Relaxed structures from a DFT study of Si on C's site near the interface of SiO2 on the polar faces of 4H-SiC (model 3)

They can include metastable forms and reference structures, such as a clean host or a free molecule. Learned potentials proposed many of the starting structures, and made any amorphous part.

A periodic cell (C90H8O62Si120, charge +2, net moment 2 μB), relaxed in r2SCAN:
280
Lattice="11.0972 0 0 -0.4268 11.089 0 -0.2774 0.1456 26.3739" pbc="T T T"
C 8.04 0.784 0.633
C 7.144 3.763 0.638
C 4.131 4.503 0.568
C 3.28 7.497 0.557
C 5.516 9.653 0.641
C 0.037 0.043 0.719
C 5.038 1.529 0.656
C 1.974 2.154 0.688
C 10.143 2.998 0.687
C 1.162 5.208 0.704
C 6.317 6.712 0.718
C 9.307 5.963 0.753
C 0.338 8.17 0.757
C 8.512 8.983 0.773
C 2.428 10.432 0.792
Si 9.762 1.258 1.248
Si 3.73 2.763 1.188
Si 2.869 5.742 1.225
Si 6.752 2.026 1.261
Si 0.717 3.499 1.314
Si 8.856 4.238 1.273
Si 5.859 4.985 1.26
Si -0.104 6.45 1.337
Si 8.034 7.208 1.29
Si 5.021 7.951 1.259
Si 7.179 10.185 1.336
Si 4.21 10.891 1.255
Si 2.024 8.648 1.351
Si 10.221 9.434 1.38
Si 1.595 0.534 1.609
C 3.713 2.753 3.112
C 2.877 5.729 3.135
C 9.735 1.27 3.175
C 6.739 2.009 3.151
C 0.756 3.488 3.199
C 8.873 4.225 3.166
C 5.865 4.978 3.159
C -0.092 6.457 3.222
C 8.026 7.225 3.177
C 5.015 7.951 3.155
C 2.043 8.671 3.232
C 7.171 10.16 3.213
C 4.173 10.89 3.171
C 10.181 9.423 3.257
C 1.614 0.539 3.39
Si 5.436 3.225 3.74
Si 6.307 0.293 3.821
Si 8.443 2.506 3.803
Si 2.467 4 3.798
Si 10.572 4.734 3.833
Si 7.612 5.483 3.759
Si 4.572 6.233 3.76
Si 1.612 6.942 3.848
Si 6.729 8.43 3.815
Si 3.749 9.171 3.837
Si 3.347 1.045 3.859
Si 0.309 1.789 3.892
Si 9.729 7.694 3.853
Si 0.766 9.88 3.931
Si 8.88 10.648 3.853
C 5.432 3.204 5.629
C 7.63 5.485 5.643
C 6.305 0.285 5.721
C 8.44 2.508 5.712
C 2.467 3.997 5.711
C 10.584 4.735 5.732
C 4.562 6.24 5.652
C 1.613 6.949 5.746
C 9.725 7.696 5.748
C 6.726 8.422 5.72
C 3.743 9.174 5.739
C 8.873 10.644 5.75
C 3.327 1.041 5.75
C 0.323 1.784 5.773
C 0.765 9.896 5.803
Si 5.884 4.969 6.032
Si 6.73 2.01 6.318
Si 8.876 4.237 6.325
Si 8.015 7.206 6.347
Si 1.611 0.546 6.397
Si 9.716 1.279 6.373
Si 3.735 2.767 6.352
Si 0.764 3.51 6.375
Si 2.885 5.715 6.36
Si -0.096 6.465 6.377
Si 5.02 7.94 6.352
Si 2.046 8.666 6.404
Si 10.15 9.414 6.403
Si 7.161 10.143 6.357
Si 4.172 10.895 6.371
C 6.724 1.971 8.218
C 3.681 2.719 8.247
C 8.926 4.245 8.224
Si 5.829 5.002 8.201
C 8.065 7.254 8.245
C 1.591 0.534 8.292
C 9.718 1.276 8.255
C 0.775 3.508 8.271
C 2.826 5.739 8.265
C -0.106 6.483 8.273
C 4.991 7.98 8.256
C 2.038 8.671 8.297
C 10.163 9.431 8.296
C 7.16 10.127 8.253
C 4.152 10.905 8.259
Si 10.994 0.051 8.94
Si 8.025 0.744 8.873
Si 4.988 1.534 8.894
Si 2.014 2.238 8.931
Si 10.187 2.985 8.886
Si 7.359 3.564 8.926
Si 1.14 5.248 8.927
Si 9.302 5.992 8.903
Si 3.3 7.438 8.948
Si 8.484 8.943 8.933
Si 5.433 9.694 8.897
Si 2.452 10.397 8.927
Si 3.907 4.401 9.016
Si 6.391 6.958 8.983
Si 0.333 8.199 8.955
C 7.996 0.768 10.742
C 7.177 3.738 10.742
C 10.975 0.067 10.85
C 4.981 1.542 10.775
C 2.031 2.281 10.84
C 10.145 2.994 10.762
C 1.159 5.247 10.828
C 9.306 5.991 10.786
C 6.325 6.762 10.823
C 8.457 8.913 10.846
C 5.433 9.661 10.781
C 2.446 10.407 10.821
C 4.09 4.477 10.868
C 3.293 7.431 10.857
C 0.331 8.214 10.876
Si 6.706 2.002 11.326
Si 5.852 4.998 11.323
Si 0.734 3.518 11.44
Si 8.895 4.258 11.355
Si 5.002 7.943 11.447
Si 7.147 10.138 11.414
Si 4.156 10.895 11.42
Si 1.595 0.556 11.466
Si 9.661 1.293 11.45
Si 3.735 2.764 11.533
Si 2.84 5.714 11.54
Si -0.095 6.489 11.494
Si 8.034 7.178 11.499
Si 2.041 8.702 11.52
Si 10.147 9.444 11.543
C 6.706 2 13.125
C 5.849 4.994 13.137
C 8.903 4.263 13.164
C 1.596 0.594 13.343
C 0.702 3.525 13.314
C 5.014 7.895 13.306
C 7.131 10.116 13.281
C 4.178 10.889 13.298
C 9.604 1.306 13.368
C -0.07 6.498 13.407
C 8.027 7.122 13.41
C 3.78 2.781 13.492
C 2.85 5.688 13.481
C 2.07 8.731 13.452
C 10.146 9.469 13.498
Si 6.311 0.333 13.805
Si 0.23 1.801 13.869
Si 8.276 2.66 13.891
Si 5.638 3.307 13.922
Si 10.511 4.77 13.921
Si 7.529 5.274 13.915
Si 4.624 6.148 13.901
Si 6.73 8.364 13.886
Si 3.348 1.025 13.958
Si 3.84 9.173 14.007
Si 8.769 10.668 14.025
Si 2.374 3.919 14.088
Si 1.638 7.011 14.078
Si 9.715 7.696 14.06
Si 0.795 10.001 14.099
C 7.153 3.739 15.133
O 6.434 0.556 15.414
O 0.072 1.87 15.477
O 10.201 4.836 15.541
O 4.868 5.942 15.501
H 9.718 7.671 15.541
O 6.69 8.271 15.507
O 3.408 0.839 15.573
O 4.211 9.161 15.632
O 2.027 3.635 15.709
O 1.751 7.218 15.706
O 0.995 10.248 15.738
O 8.445 10.684 15.653
H 7.156 3.736 16.219
Si 5.533 8.761 16.538
Si 7.101 11.111 16.485
Si 2.381 0.165 16.631
Si 0.988 2.644 16.559
Si 10.497 4.886 17.134
Si 4.707 6.051 17.103
Si 1.855 6.756 17.26
O 6.289 9.966 17.316
O 1.681 1.442 17.367
O 7.907 1.224 17.47
O -0.031 3.424 17.54
O 0.586 5.862 17.526
O 3.168 5.866 17.493
O 5.191 7.543 17.538
O 5.516 4.871 17.822
O 2.715 10.524 17.834
O 9.301 5.509 18.031
O 1.826 7.854 18.441
Si 7.608 1.681 18.971
O 7.045 3.191 19.029
Si 5.727 4.105 19.229
O 10.497 7.657 19.432
Si 2.58 10.529 19.449
Si 9.616 6.278 19.454
O 4.47 3.169 19.635
O 6.545 0.683 19.697
Si 0.898 8.225 19.731
O 9.01 1.623 19.78
O 3.836 9.615 19.93
O 1.153 9.833 19.86
O 8.171 6.679 20.031
O 3.073 0.935 20.083
O 10.42 5.171 20.347
O 5.974 5.215 20.375
O 5.874 7.871 20.518
Si 3.862 2.175 20.771
Si 6.765 6.557 20.802
Si 4.778 8.936 21.05
O 1.342 7.616 21.178
Si 6.294 0.597 21.308
Si 9.066 1.699 21.384
O 5.049 1.55 21.685
O 2.934 3.041 21.768
O 9.411 3.195 21.847
Si 10.36 4.498 21.811
O 5.585 10.158 21.769
O 10.158 0.672 21.986
O 7.631 1.213 21.993
O 2.803 5.697 22.092
O 3.81 8.132 22.06
Si 2.465 7.272 22.285
O 0.696 4.138 22.441
O 7.105 6.407 22.387
Si 2.297 4.251 22.61
O 9.661 5.582 22.768
O 8.733 9.638 23.222
Si 8.272 6.01 23.416
Si 9.508 11.05 23.403
O 2.011 7.59 23.857
O -0.119 10.979 24.093
O 2.702 4.194 24.204
O 8.679 7.284 24.314
Si 8.061 8.743 24.389
O 9.066 0.828 24.453
O 7.795 4.918 24.487
O 6.454 8.617 24.505
O 7.166 2.432 24.634
O 5.291 4.131 24.577
O 5.974 11.111 24.634
O 4.101 6.416 24.74
O 3.955 9.13 24.671
Si 3.179 7.735 25.012
Si 7.615 0.991 25.146
Si 3.93 4.83 25.065
Si 6.774 3.881 25.151
Si 5.391 9.684 25.15
Si 0.791 0.372 25.533
O 1.393 1.944 25.689
O 8.546 9.457 25.758
O 1.779 10.607 25.78
H 4.77 1.647 25.93
H 9.902 3.163 25.962
H 0.82 5.343 25.979
H 9.07 6.129 26.038
H 6.054 6.857 25.996
H 0.054 8.322 26.032

A periodic cell (C90H8O62Si120), relaxed in r2SCAN:
280
Lattice="11.0972 0 0 -0.4268 11.089 0 -0.2774 0.1456 26.3739" pbc="T T T"
C 8.037 0.789 0.64
C 7.136 3.766 0.646
C 4.123 4.5 0.574
C 3.273 7.49 0.562
C 5.51 9.654 0.645
C 0.04 0.053 0.726
C 5.03 1.528 0.666
C 1.957 2.184 0.718
C 10.133 3.009 0.695
C 1.148 5.221 0.71
C 6.313 6.714 0.724
C 9.299 5.969 0.762
C 0.334 8.175 0.77
C 8.512 8.99 0.787
C 2.417 10.413 0.821
Si 9.774 1.263 1.25
Si 3.711 2.753 1.194
Si 2.858 5.741 1.226
Si 6.742 2.025 1.272
Si 0.726 3.498 1.309
Si 8.854 4.24 1.282
Si 5.85 4.986 1.27
Si -0.106 6.458 1.344
Si 8.032 7.212 1.301
Si 5.014 7.951 1.264
Si 7.175 10.188 1.343
Si 4.19 10.889 1.258
Si 2.029 8.66 1.353
Si 10.23 9.448 1.385
Si 1.625 0.547 1.597
C 3.712 2.758 3.12
C 2.87 5.731 3.134
C 9.731 1.276 3.18
C 6.735 2.013 3.157
C 0.748 3.498 3.206
C 8.865 4.23 3.173
C 5.858 4.983 3.163
C -0.1 6.461 3.229
C 8.021 7.229 3.185
C 5.01 7.956 3.155
C 2.039 8.667 3.242
C 7.167 10.164 3.218
C 4.169 10.893 3.176
C 10.178 9.428 3.263
C 1.613 0.544 3.389
Si 6.303 0.297 3.828
Si 8.44 2.51 3.81
Si 5.43 3.23 3.752
Si 2.46 4.003 3.799
Si 10.569 4.736 3.839
Si 7.605 5.484 3.771
Si 4.561 6.238 3.764
Si 6.723 8.432 3.821
Si 3.742 9.175 3.841
Si 3.342 1.05 3.864
Si 0.312 1.794 3.889
Si 1.606 6.946 3.852
Si 9.726 7.7 3.857
Si 0.768 9.887 3.928
Si 8.88 10.653 3.856
C 5.433 3.211 5.634
C 4.552 6.251 5.643
C 6.304 0.289 5.726
C 8.439 2.511 5.719
C 2.466 4.002 5.713
C 10.579 4.738 5.739
C 7.622 5.487 5.651
C 1.605 6.953 5.75
C 6.721 8.425 5.723
C 3.739 9.181 5.742
C 3.326 1.047 5.755
C 0.322 1.788 5.774
C 9.719 7.699 5.752
C 0.762 9.901 5.803
C 8.87 10.647 5.753
Si 5.864 4.984 6.058
Si 6.729 2.015 6.335
Si 8.872 4.239 6.343
Si 1.61 0.55 6.396
Si 9.716 1.283 6.378
Si 3.739 2.774 6.355
Si 0.764 3.513 6.377
Si 2.881 5.723 6.361
Si -0.102 6.466 6.38
Si 8.009 7.204 6.354
Si 5.013 7.943 6.357
Si 2.042 8.67 6.402
Si 10.147 9.417 6.403
Si 7.159 10.143 6.363
Si 4.171 10.902 6.375
C 6.745 1.944 8.23
C 3.692 2.726 8.249
C 8.949 4.228 8.236
Si 5.855 4.987 8.209
C 8.061 7.248 8.249
C 1.595 0.537 8.294
C 9.725 1.272 8.26
C 0.785 3.505 8.273
C 2.811 5.746 8.266
C -0.116 6.483 8.277
C 4.986 8.005 8.259
C 2.035 8.676 8.298
C 10.163 9.431 8.298
C 7.167 10.118 8.257
C 4.154 10.918 8.263
Si 10.996 0.052 8.933
Si 8.023 0.74 8.866
Si 5.004 1.545 8.886
Si 2.027 2.246 8.921
Si 10.191 2.99 8.879
Si 7.33 3.588 8.911
Si 1.139 5.252 8.916
Si 9.291 5.979 8.895
Si 3.302 7.443 8.935
Si 0.33 8.198 8.947
Si 8.479 8.931 8.923
Si 5.431 9.699 8.888
Si 2.456 10.402 8.92
Si 3.922 4.427 8.989
Si 6.364 6.944 8.959
C 8.006 0.761 10.745
C -0.112 0.062 10.85
C 4.995 1.544 10.777
C 2.042 2.279 10.839
C 10.157 2.989 10.765
C 7.192 3.726 10.761
C 1.163 5.244 10.825
C 9.307 5.981 10.787
C 6.326 6.76 10.819
C 8.463 8.908 10.846
C 5.439 9.662 10.781
C 2.454 10.406 10.82
C 4.099 4.48 10.859
C 3.299 7.432 10.853
C 0.335 8.21 10.875
Si 6.727 2.005 11.323
Si 8.896 4.241 11.349
Si 5.871 4.988 11.302
Si 9.67 1.289 11.439
Si 0.742 3.514 11.429
Si 5.014 7.94 11.434
Si 7.156 10.136 11.404
Si 4.167 10.898 11.41
Si 1.604 0.555 11.456
Si 3.748 2.768 11.514
Si 2.849 5.709 11.522
Si -0.094 6.482 11.481
Si 8.034 7.171 11.481
Si 2.048 8.698 11.509
Si 10.152 9.439 11.53
C 6.716 1.99 13.131
C 5.857 4.99 13.131
C 8.915 4.257 13.168
C 1.605 0.591 13.341
C 0.713 3.521 13.312
C 5.02 7.893 13.302
C 7.138 10.111 13.28
C 4.185 10.886 13.296
C 9.613 1.302 13.367
C -0.064 6.495 13.402
C 8.033 7.117 13.404
C 3.789 2.78 13.487
C 2.857 5.686 13.476
C 2.076 8.727 13.451
C 10.153 9.465 13.496
Si 6.318 0.329 13.8
Si 3.357 1.024 13.946
Si 0.238 1.798 13.86
Si 8.285 2.656 13.888
Si 5.648 3.305 13.912
Si 10.521 4.766 13.912
Si 7.536 5.269 13.903
Si 4.634 6.143 13.884
Si 6.738 8.358 13.874
Si 9.72 7.69 14.049
Si 3.847 9.168 13.997
Si 8.776 10.665 14.017
Si 2.386 3.917 14.075
Si 1.643 7.004 14.066
Si 0.801 9.997 14.088
C 7.161 3.737 15.132
O 6.43 0.536 15.418
O 0.085 1.865 15.473
O 10.23 4.84 15.543
O 4.866 5.944 15.495
H 9.724 7.666 15.532
O 6.699 8.268 15.501
O 3.415 0.841 15.568
O 4.215 9.154 15.633
O 2.04 3.636 15.708
O 1.745 7.203 15.705
O 1.002 10.244 15.736
O 8.454 10.682 15.652
H 7.163 3.736 16.217
Si 1.001 2.643 16.548
Si 5.542 8.755 16.526
Si 7.106 11.1 16.477
Si 2.388 0.164 16.617
Si 10.515 4.88 17.13
Si 4.713 6.051 17.09
Si 1.86 6.753 17.255
O 6.301 9.953 17.318
O 1.691 1.44 17.364
O 7.906 1.212 17.472
O -0.016 3.418 17.539
O 3.178 5.872 17.501
O 5.206 7.537 17.534
O 0.601 5.852 17.553
O 5.517 4.865 17.814
O 2.721 10.525 17.827
O 9.315 5.501 18.03
O 1.829 7.856 18.435
Si 7.605 1.672 18.969
O 7.045 3.185 19.027
Si 5.729 4.103 19.22
O 10.502 7.655 19.432
Si 2.582 10.529 19.44
Si 9.624 6.273 19.451
O 4.473 3.168 19.632
O 6.533 0.683 19.695
Si 0.904 8.224 19.728
O 9.003 1.611 19.783
O 3.836 9.615 19.927
O 1.155 9.834 19.851
O 8.175 6.676 20.019
O 3.071 0.935 20.075
O 5.977 5.217 20.363
O 10.423 5.172 20.352
O 5.882 7.873 20.511
Si 3.855 2.177 20.768
Si 6.77 6.556 20.797
Si 4.78 8.932 21.047
O 1.349 7.623 21.176
Si 6.286 0.599 21.309
Si 9.06 1.694 21.389
O 5.036 1.546 21.684
O 2.924 3.046 21.755
O 9.407 3.194 21.834
Si 10.357 4.496 21.817
O 5.584 10.157 21.762
O 10.145 0.666 21.991
O 7.616 1.226 21.987
O 3.815 8.12 22.047
O 2.789 5.695 22.083
Si 2.465 7.272 22.295
O 0.693 4.133 22.441
O 7.109 6.399 22.377
Si 2.295 4.25 22.619
O 9.654 5.578 22.767
O 8.739 9.641 23.23
Si 8.265 6.007 23.425
Si 9.51 11.056 23.426
O 2.01 7.598 23.853
O -0.12 11.002 24.097
O 2.708 4.19 24.2
O 8.675 7.287 24.304
O 9.043 0.839 24.443
Si 8.06 8.749 24.4
O 7.785 4.911 24.482
O 6.454 8.621 24.5
O 7.146 2.432 24.637
O 5.288 4.144 24.577
O 5.969 11.108 24.634
O 4.081 6.415 24.733
O 3.962 9.119 24.662
Si 3.17 7.739 25.032
Si 3.924 4.831 25.084
Si 7.602 0.994 25.163
Si 6.764 3.88 25.169
Si 5.388 9.682 25.164
Si 0.824 0.387 25.543
O 1.355 1.964 25.674
O 8.542 9.459 25.764
O 1.751 10.549 25.77
H 4.759 1.648 25.941
H 9.899 3.169 25.97
H 0.803 5.358 25.986
H 9.068 6.131 26.048
H 6.051 6.857 26.003
H 0.056 8.332 26.046

A periodic cell (C90H8O62Si120, charge +1, net moment 1 μB), relaxed in r2SCAN:
280
Lattice="11.0972 0 0 -0.4268 11.089 0 -0.2774 0.1456 26.3739" pbc="T T T"
C 8.042 0.783 0.635
C 7.142 3.76 0.641
C 4.129 4.495 0.57
C 3.278 7.484 0.563
C 5.515 9.648 0.644
C 0.045 0.047 0.722
C 5.035 1.521 0.661
C 1.961 2.178 0.712
C 10.139 3.003 0.689
C 1.155 5.216 0.709
C 6.318 6.708 0.723
C 9.306 5.964 0.758
C 0.339 8.17 0.767
C 8.517 8.985 0.782
C 2.421 10.407 0.818
Si 9.779 1.257 1.239
Si 3.716 2.747 1.183
Si 2.866 5.736 1.22
Si 4.195 10.882 1.25
Si 6.748 2.019 1.26
Si 0.731 3.492 1.3
Si 8.86 4.234 1.27
Si 5.856 4.979 1.26
Si -0.099 6.453 1.336
Si 8.037 7.208 1.292
Si 5.019 7.944 1.258
Si 2.035 8.655 1.347
Si 7.18 10.183 1.335
Si 10.235 9.443 1.376
Si 1.629 0.541 1.591
C 3.715 2.751 3.115
C 2.878 5.725 3.137
C 9.736 1.271 3.175
C 6.739 2.007 3.151
C 0.753 3.492 3.202
C 8.871 4.225 3.167
C 5.866 4.976 3.162
C -0.093 6.456 3.226
C 8.027 7.225 3.181
C 5.016 7.948 3.158
C 2.044 8.662 3.241
C 7.172 10.159 3.215
C 4.173 10.886 3.174
C 10.182 9.424 3.26
C 1.617 0.539 3.386
Si 5.433 3.22 3.736
Si 6.306 0.29 3.817
Si 8.445 2.504 3.796
Si 2.464 3.996 3.791
Si 10.575 4.731 3.828
Si 7.613 5.481 3.756
Si 4.57 6.229 3.758
Si 1.613 6.941 3.845
Si 9.733 7.696 3.849
Si 6.729 8.428 3.813
Si 3.747 9.168 3.835
Si 8.885 10.649 3.847
Si 3.345 1.043 3.855
Si 0.316 1.788 3.88
Si 0.773 9.882 3.921
C 5.433 3.201 5.626
C 7.63 5.485 5.644
C 6.306 0.284 5.722
C 8.441 2.508 5.712
C 2.468 3.996 5.711
C 10.583 4.735 5.734
C 4.563 6.238 5.655
C 1.613 6.946 5.749
C 9.725 7.696 5.75
C 6.727 8.422 5.721
C 3.745 9.172 5.742
C 8.874 10.644 5.75
C 3.328 1.04 5.752
C 0.324 1.783 5.771
C 0.767 9.895 5.801
Si 5.886 4.961 6.03
Si 6.73 2.01 6.312
Si 3.736 2.766 6.346
Si 8.877 4.237 6.32
Si 8.016 7.205 6.345
Si 1.611 0.545 6.39
Si 9.718 1.28 6.367
Si 0.764 3.509 6.368
Si 2.885 5.713 6.356
Si -0.096 6.464 6.373
Si 5.022 7.938 6.351
Si 2.047 8.664 6.398
Si 10.152 9.415 6.397
Si 7.162 10.143 6.353
Si 4.173 10.895 6.368
C 6.724 1.972 8.217
C 3.679 2.719 8.247
C 8.924 4.247 8.224
Si 5.828 5.009 8.197
C 8.067 7.259 8.247
C 1.591 0.534 8.291
C 9.718 1.278 8.254
C 0.774 3.509 8.27
C 2.827 5.739 8.266
C -0.106 6.484 8.274
C 4.993 7.984 8.259
C 2.039 8.671 8.298
C 10.164 9.433 8.296
C 7.161 10.129 8.253
C 4.153 10.907 8.259
Si 10.994 0.052 8.934
Si 8.025 0.746 8.868
Si 4.987 1.535 8.889
Si 2.014 2.239 8.925
Si 10.186 2.987 8.881
Si 7.356 3.567 8.92
Si 1.141 5.249 8.922
Si 9.301 5.995 8.899
Si 3.303 7.439 8.943
Si 8.485 8.944 8.927
Si 5.433 9.695 8.893
Si 2.453 10.398 8.922
Si 3.912 4.401 9.009
Si 6.392 6.951 8.981
Si 0.333 8.201 8.95
C 7.996 0.771 10.741
C 7.176 3.74 10.739
C 10.976 0.069 10.849
C 4.982 1.544 10.774
C 2.032 2.283 10.839
C 10.145 2.997 10.761
C 1.159 5.248 10.827
C 9.306 5.993 10.786
C 6.327 6.766 10.827
C 8.458 8.916 10.846
C 5.434 9.664 10.782
C 2.447 10.409 10.821
C 4.091 4.479 10.867
C 3.296 7.433 10.857
C 0.332 8.216 10.876
Si 6.707 2.005 11.321
Si 8.895 4.26 11.35
Si 5.854 5.002 11.317
Si 9.661 1.296 11.445
Si 0.735 3.52 11.435
Si 5.006 7.945 11.444
Si 7.148 10.14 11.409
Si 4.158 10.897 11.416
Si 1.596 0.558 11.461
Si 3.736 2.767 11.527
Si 2.841 5.715 11.534
Si -0.095 6.49 11.489
Si 8.034 7.182 11.495
Si 2.042 8.703 11.515
Si 10.148 9.446 11.537
C 6.707 2.002 13.123
C 5.85 4.996 13.135
C 8.903 4.265 13.162
C 1.597 0.595 13.341
C 0.703 3.527 13.312
C 5.014 7.898 13.306
C 7.132 10.118 13.28
C 4.179 10.892 13.297
C 9.604 1.308 13.365
C -0.07 6.5 13.406
C 8.028 7.124 13.411
C 3.781 2.783 13.49
C 2.851 5.69 13.481
C 2.071 8.733 13.452
C 10.147 9.471 13.497
Si 6.312 0.336 13.801
Si 0.231 1.803 13.864
Si 8.277 2.662 13.886
Si 5.639 3.31 13.918
Si 10.512 4.772 13.917
Si 7.529 5.276 13.91
Si 4.626 6.151 13.896
Si 6.731 8.366 13.883
Si 3.349 1.027 13.954
Si 3.84 9.175 14.004
Si 8.77 10.671 14.022
Si 2.375 3.921 14.084
Si 1.638 7.012 14.075
Si 9.716 7.698 14.057
Si 0.795 10.003 14.094
C 7.154 3.74 15.131
O 6.434 0.557 15.413
O 0.073 1.869 15.474
O 10.205 4.838 15.54
O 4.87 5.946 15.499
H 9.722 7.674 15.539
O 6.691 8.275 15.505
O 3.407 0.841 15.572
O 4.211 9.163 15.632
O 2.028 3.637 15.708
O 1.749 7.217 15.706
O 0.994 10.249 15.736
O 8.446 10.687 15.652
H 7.157 3.737 16.216
Si 5.534 8.764 16.534
Si 7.101 11.114 16.482
Si 2.381 0.166 16.627
Si 0.988 2.645 16.555
Si 10.499 4.886 17.131
Si 4.71 6.053 17.099
Si 1.856 6.756 17.258
O 6.29 9.968 17.314
O 1.681 1.443 17.365
O 7.908 1.224 17.471
O -0.032 3.422 17.536
O 0.592 5.855 17.528
O 3.171 5.869 17.492
O 5.195 7.544 17.536
O 5.517 4.871 17.816
O 2.714 10.524 17.829
O 9.304 5.511 18.028
O 1.826 7.852 18.441
Si 7.608 1.68 18.973
O 7.047 3.193 19.024
Si 5.727 4.105 19.224
O 10.499 7.654 19.432
Si 2.582 10.527 19.446
Si 9.618 6.275 19.456
O 4.472 3.166 19.626
O 6.539 0.687 19.694
Si 0.9 8.222 19.735
O 9.008 1.62 19.782
O 3.839 9.613 19.922
O 1.155 9.831 19.856
O 8.171 6.675 20.03
O 3.073 0.934 20.074
O 10.422 5.165 20.342
O 5.971 5.217 20.367
O 5.879 7.872 20.519
Si 3.857 2.177 20.766
Si 6.766 6.554 20.806
Si 4.779 8.935 21.05
O 1.344 7.616 21.18
Si 6.289 0.601 21.308
Si 9.065 1.696 21.389
O 5.041 1.55 21.681
O 2.926 3.046 21.752
O 9.414 3.193 21.841
Si 10.361 4.497 21.812
O 5.583 10.161 21.762
O 10.148 0.663 21.986
O 7.621 1.226 21.987
O 2.8 5.697 22.085
O 3.808 8.131 22.051
Si 2.465 7.271 22.294
O 0.697 4.141 22.439
O 7.103 6.394 22.386
Si 2.299 4.252 22.614
O 9.657 5.588 22.754
O 8.741 9.635 23.227
Si 8.271 6.003 23.422
Si 9.514 11.05 23.417
O 2.009 7.591 23.857
O -0.116 10.992 24.093
O 2.713 4.188 24.197
O 8.676 7.28 24.311
O 9.051 0.833 24.442
Si 8.064 8.743 24.396
O 7.807 4.898 24.48
O 6.457 8.614 24.501
O 7.144 2.423 24.636
O 5.298 4.149 24.573
O 5.972 11.101 24.633
O 4.089 6.414 24.735
O 3.962 9.118 24.665
Si 3.172 7.736 25.027
Si 3.931 4.829 25.074
Si 7.608 0.987 25.153
Si 6.773 3.876 25.159
Si 5.392 9.676 25.158
Si 0.828 0.38 25.534
O 1.359 1.958 25.671
O 8.547 9.455 25.762
O 1.755 10.543 25.769
H 4.764 1.64 25.935
H 9.905 3.163 25.964
H 0.815 5.354 25.984
H 9.074 6.128 26.044
H 6.054 6.853 26.001
H 0.063 8.327 26.042
